First-principles data

Crystal, Space group, Method, Result
Th3Zr2Pt5Sn5, P3m1, r2SCAN, net magnetic moment μ 0.00 μB/atom
Rb3VCl5, Cmcm, r2SCAN+rVV10, volumetric mass density 3.00 g/cm³; energy above the convex hull of competing phases 51 meV per atom; atomisation energy per atom 3.65 eV atom⁻¹
Ge5B2O9Te4, P1, PBE, atomic volume 35.9 Å³ per atom
LaRb2ClF4, P4/mmm, DD-r2SCANH with spin-orbit coupling, calculated energy band gap 9.05 eV